[SevenNet-l3i5 (machine-learned potential)] Co3Pd (space group P4/mmm, No. 123), neutral cobalt-on-palladium antisite (Co_Pd), Pd-rich case, periodic cell with 32 atoms: formation energy = 0.25 eV
[r2SCAN+D3(BJ)-ATM] Ga4AlP3As2 (space group Cm, No. 8), neutral vacant gallium site (Va_Ga) (site 4 of 4), 30-site supercell, all Δμ = 0 relative to the elemental phases: formation energy = 4.74 eV
[MS0] Mg2CdSn3O6 (space group Cm, No. 8), neutral vacant oxygen site (Va_O) (site 3 of 3), 48-site supercell, all Δμ = 0 relative to the elemental phases (remark: doubtful: it includes the strain energy of another functional's geometry): formation energy = 4.44 eV
[HSE06] SrPtAl6 (space group P4/mmm, No. 123), neutral hydrogen in an interstitial position (H_i), 32-site supercell, all Δμ = 0 relative to the elemental phases (remark: doubtful: it includes the strain energy of another functional's geometry): formation energy = 0.56 eV
[r²SCAN] Cd2HgSe2Te (space group Cm, No. 8), neutral mercury-on-cadmium antisite (Hg_Cd) (next to 2 Se and 2 Te), 36-site supercell, all Δμ = 0 relative to the elemental phases: formation energy = 0.89 eV
[GGA-PBEsol] Sr3Ru4Sn4 (space group I-42m), neutral Sr interstitial, 33-atom cell, from the pure elements: formation energy = 2.26 eV
[rMS-RPBEl] Mo2Ru3Co3 (space group P-6m2, No. 187), neutral vacant molybdenum site (Va_Mo) (site 1 of 2), 24-site supercell, all Δμ = 0 relative to the elemental phases (remark: doubtful: it includes the strain energy of another functional's geometry): formation energy = 3.52 eV
[optB88-vdW] Ta2Nb6AsP7 (space group Amm2), neutral Nb vacancy (site 4 of 4), 32-atom cell, from the pure elements (remark: doubtful: it includes the strain energy of another functional's geometry): formation energy = 3.69 eV
[r²SCAN] Pt5Pd2Zn (space group C2/m, No. 12), neutral vacant platinum site (Va_Pt) (next to 4 Pd, 6 Pt and 2 Zn), 32-site supercell, all Δμ = 0 relative to the elemental phases: formation energy = 1.49 eV
[HSE06] Y8BTe4S3 (space group R-3m, No. 166), neutral vacant yttrium site (Va_Y) (3-fold site), 32-site supercell, all Δμ = 0 relative to the elemental phases (remark: doubtful: it includes the strain energy of another functional's geometry): formation energy = 1.44 eV
[r2SCAN+D4] SrLaAs2O8 (space group I-4, No. 82), neutral vacant oxygen site (Va_O) (site 2 of 2), 24-site supercell, all Δμ = 0 relative to the elemental phases: formation energy = -1.42 eV
[LDA] Ga5As3Sb2 (space group Cm), neutral F interstitial, 30-atom cell, from the pure elements (remark: doubtful: it includes the strain energy of another functional's geometry): formation energy = -2.37 eV